Simulation summary

At the r²SCAN level, F occupying the oxygen site in amorphous 2:1:3 In-Ga-Zn oxide (O position with first-shell Zn at 1.98, 2.02 Å and In at 2.07, 2.23 Å in the undefected host, EF at the CB minimum, (1/2)F₂ and (1/2)O₂ as energy references) (remark: a learned potential made the glass; not checked against measurements; one site in one model) shows a formation energy (charge +1) of -0.98 eV. At the LAK on r²SCAN geometries level, the 12 Ga atoms in amorphous indium gallium zinc oxide with an atomic ratio of In:Ga:Zn = 3:1:2 (pristine, quenched model 3) (remark: such values missed their lab check; a learned potential made the glass) shows a mean size of the quadrupole coupling C_Q of ⁷¹Ga (over all) of 12.5 MHz and a mean size of the quadrupole coupling C_Q of ⁷¹Ga (over the 10 bonded to 4 O) of 12.6 MHz.